HSE06 predicts that RuAl (space group Amm2) has a DOS within ~0.2 eV of E_F of 0.512 states/eV per atom.

PBEsol gives Al₄Ag (space group R-3m, no. 166) (+2% uniaxial strain parallel to [11-20]) a lowest ω_opt(Γ) (< 0 if imaginary) of 75.25 cm-1.